Simulation summary

Q: What does G0W0@ωB97X-D3(BJ)//ωB97X-D3(BJ) give for gaseous SiHFBrI (name: bromofluoroiodosilane)?
A: The negative of the energy of occupied level 7 relative to vacuum, counted from the highest, degenerate levels grouped is 16.5 eV, the negative of the energy of occupied level 8 relative to vacuum, counted from the highest, degenerate levels grouped is 16.7 eV and the negative of the energy of occupied level 9 relative to vacuum, counted from the highest, degenerate levels grouped is 19.1 eV.

Task: estimate the r²SCAN on HSE06 geometries result for Hf on Zr's site next to interstitial O in monoclinic ZrO2 in P21/c (charge -1, spin 1/2, about C1 symmetry, nucleus: Zr with 8 O at 2.07 to 2.36 Å, 2.21 Å from the atom with the most spin) (remark: this charge is never the stable one).
Answer: ⁹¹Zr quadrupole coupling constant CQ 15.4 MHz and atomic spin population (Voronoi partitioning) -0.013 electrons

Task: estimate the r2SCAN meta-GGA result for the Mn-O pair (Mn on Mo's site and interstitial O) in Mo in Im-3m (108-site supercell, 3.24 Å apart, sharing 2 host neighbours, O beside 4 Mo) (remark: not checked against measurements; the functionals find different magnetic states; this functional magnetizes the host in some of these cells, perhaps spuriously).
Answer: binding energy (positive for attraction) 0.156 eV

Q: What does RPBE on r²SCAN geometries give for dissolved Bi in TiN in Fm-3m (rich limits set by the pure elements or spontaneous vacancies, ignoring other compounds) (remark: the same calculation in r2SCAN missed its lab check)?
A: The equilibrium Ea for Ti-vacancy-assisted diffusion from the ground-state site, Ti-rich is 4.58 eV, the Q (V_N mechanism, equilibrium, Ti-rich, from the most stable site) is 4.09 eV, the Q (V_Ti mechanism, equilibrium, N-rich, from the most stable site) is 2.81 eV and the equilibrium Ea for N-vacancy-assisted diffusion from the ground-state site, N-rich is 9.39 eV.